* SnGe2SiO8 [C2/m], -3% isotropic strain within the (001) plane: MACE-MPA-0 (machine-learned potential) E_strain 22.27 meV/atom, avg. in-plane stress (+ = tension) -12.21 GPa